Simulation summary

As$_3$Ga$_3$InSb in Amm2 was studied in SevenNet-0 (machine-learned potential), where its bulk modulus B equals 48 GPa.